Simulation summary

| formula | space group | case | method | work function [eV] |
|---|---|---|---|---|
| Sc3SnC | Pm-3m | (110) surface | DFT-PBEsol | 2.59 |
| (103)-oriented NbBe<sub>4</sub> surface | I4/mmm | - | DFT-r2SCAN | 4.55 |